DFT results

HSE06 hybrid DFT gives cubic Mn$_7$Pd (space group Im-3m) an elastic constant C44 of 75.30 GPa, a largest spin moment on one atom of 4.331 μB, a Poisson's ratio (Hill average) of 0.254, a longitudinal speed of sound in a polycrystal of 4.612 km/s, a transverse speed of sound in a polycrystal of 2.648 km/s and an elastic Debye temperature of 340.5 K.
PET-OMAD-S (machine-learned potential) predicts that tetragonal Al$_6$AuBa (space group P4/mmm) has an elastic constant C44 of 40.97 GPa, a Poisson's ratio (Hill average) of 0.271, a longitudinal speed of sound in a polycrystal of 4.802 km/s, a transverse speed of sound in a polycrystal of 2.691 km/s and an elastic Debye temperature of 323.7 K.
SevenNet-0 (machine-learned potential) gives tetragonal Ba$_3$BeN$_2$O (space group P4/mmm) an elastic constant C44 of 6.38 GPa and a Poisson's ratio (Hill average) of 0.387.
MACE-MPA-0 (machine-learned potential) gives rhombohedral AlGa$_6$O$_{12}$Sc (space group R-3) an elastic constant C44 of 88.40 GPa, a highest zone-centre vibration of the computed cell of 687.0 cm⁻¹, a Poisson's ratio (Hill average) of 0.333, a longitudinal speed of sound in a polycrystal of 7.044 km/s, a transverse speed of sound in a polycrystal of 3.523 km/s and an elastic Debye temperature of 539.6 K.
SevenNet-l3i5 (machine-learned potential) predicts that trigonal AlCaGeH (space group P3m1) has an elastic constant C44 of 22.15 GPa, a Poisson's ratio (Hill average) of 0.319, a longitudinal speed of sound in a polycrystal of 4.742 km/s, a transverse speed of sound in a polycrystal of 2.447 km/s and an elastic Debye temperature of 310.8 K.
r2SCAN meta-GGA gives cubic NiPtSi (space group F-43m) an elastic constant C44 of 63.40 GPa, a Poisson's ratio (Hill average) of 0.390, a longitudinal speed of sound in a polycrystal of 4.928 km/s, a transverse speed of sound in a polycrystal of 2.095 km/s and an elastic Debye temperature of 293.5 K.
SevenNet-l3i5 (machine-learned potential) gives tetragonal MgMoZr$_2$ (space group P4/mmm) (remark: doubtful: it relaxed to a cell whose proportions differ from the given one's by over 8%) an elastic constant C44 of 31.98 GPa, a Poisson's ratio (Hill average) of 0.396, a longitudinal speed of sound in a polycrystal of 4.123 km/s, a transverse speed of sound in a polycrystal of 1.708 km/s and an elastic Debye temperature of 209.3 K.
MACE-MPA-0 (machine-learned potential) predicts that LaZnGe (space group P6/mmm) has an elastic constant C44 of 29.99 GPa, a Poisson's ratio (Hill average) of 0.343, a longitudinal speed of sound in a polycrystal of 3.721 km/s, a transverse speed of sound in a polycrystal of 1.817 km/s and an elastic Debye temperature of 210.5 K.
PET-MAD-S 1.6 (machine-learned potential) predicts that tetragonal At$_2$CsFr (space group P4/mmm) has an elastic constant C44 of 5.85 GPa, a Poisson's ratio (Hill average) of 0.189, a longitudinal speed of sound in a polycrystal of 1.632 km/s, a transverse speed of sound in a polycrystal of 1.010 km/s and an elastic Debye temperature of 85.38 K.
DFT (PBEsol) gives B2 MgTl an elastic constant C44 of 9.57 GPa and a Poisson's ratio (Hill average) of 0.436.
PET-OMAD-S (machine-learned potential) gives rhombohedral Al$_5$As$_2$N$_2$Sb (space group R3m) an elastic constant C44 of 33.52 GPa, a Poisson's ratio (Hill average) of 0.331, a longitudinal speed of sound in a polycrystal of 5.388 km/s, a transverse speed of sound in a polycrystal of 2.706 km/s and an elastic Debye temperature of 343.9 K.
PET-MAD-S 1.6 (machine-learned potential) gives ZnMoN2 (space group P63/mmc) an elastic constant C44 of 73.12 GPa, a Poisson's ratio (Hill average) of 0.299, a longitudinal speed of sound in a polycrystal of 7.479 km/s, a transverse speed of sound in a polycrystal of 4.004 km/s and an elastic Debye temperature of 623.8 K.
PET-OMAD-S (machine-learned potential) predicts that Ga2Al3N5 (space group R3m) has an elastic constant C44 of 94.23 GPa, a Poisson's ratio (Hill average) of 0.259, a Vickers hardness (empirical estimate) of 16.41 GPa, a longitudinal speed of sound in a polycrystal of 8.671 km/s, a transverse speed of sound in a polycrystal of 4.945 km/s and an elastic Debye temperature of 739.1 K.
PET-OMat-S (machine-learned potential) gives rhombohedral Ge$_5$SSe$_2$Te$_2$ (space group R-3m) an elastic constant C44 of 43.86 GPa, a Poisson's ratio (Hill average) of 0.266, a longitudinal speed of sound in a polycrystal of 3.958 km/s, a transverse speed of sound in a polycrystal of 2.236 km/s and an elastic Debye temperature of 257.2 K.
PET-OMAD-S (machine-learned potential) gives rhombohedral Cd$_3$MgSeTe$_3$ (space group R3m) an elastic constant C44 of 11.66 GPa, a Poisson's ratio (Hill average) of 0.353, a longitudinal speed of sound in a polycrystal of 3.339 km/s, a transverse speed of sound in a polycrystal of 1.593 km/s and an elastic Debye temperature of 167.4 K.
SevenNet-0 (machine-learned potential) predicts that tetragonal Au$_4$Cu$_2$Ni (space group I4/mmm) has an elastic constant C44 of 40.65 GPa, a Poisson's ratio (Hill average) of 0.401, a longitudinal speed of sound in a polycrystal of 3.414 km/s, a transverse speed of sound in a polycrystal of 1.391 km/s and an elastic Debye temperature of 184.3 K.